Simulation summary

r2SCAN gives the Sc$_{2}$Zr$_{3}$N$_{4}$(001) surface in C2/m an E$_{surf}$ of 2.1 J m-2.
r2SCAN+rVV10 gives a (110)-oriented surface of magnesium indium telluride (MgIn$_{2}$Te$_{4}$) in I-4 (remark: may be polar) an E$_{surf}$ of 0.6 J m-2.
r2SCAN gives the (010) surface of Pd13Te2 in P-1 an E$_{ads}$(H) from r2SCAN of -0.67 eV, a *OOH adsorption energy ΔE from r2SCAN of 3.693 eV and a r²SCAN adsorption energy difference ΔE_H − ΔE_OOH of -4.36 eV.
r2SCAN+rVV10 predicts that the SbTeSe$_{3}$(11-1) surface in P2$_{1}$/m (remark: perhaps lowered by a distortion) has an E$_{surf}$ of 0.2 J m-2.
r2SCAN predicts that the V$_{4}$Ru$_{5}$Zn(11-20) surface in R-3m has a vacuum work function of 4.7 eV.
HSE06 predicts that CaMn$_{2}$F$_{6}$ in P-31m has a calculated bandgap energy of 4.8 eV.
r2SCAN predicts that SrNi10Bi6 in Pnma has a shear modulus μ of 19 GPa and a Young modulus of 53 GPa.
r2SCAN gives LiCuIn2S4 in I-4 a formation energy of -0.9 eV per atom.